Calculated properties

| formula | system | method | remark | absolute vacuum-level difference between the two surfaces [eV] |
|---|---|---|---|---|
| m-Hf$_{0.5}$Zr$_{0.5}$O$_{2}$ (101) slab in vacuum (P21/c, 8 cation layers) | Hf and Zr in alternate planes, with 2 H2O taken up on each face per 41 Å² cell | LDA on r2SCAN+rVV10 geometries | not checked against measurements; sensitive to the arrangement of H | 0.01 |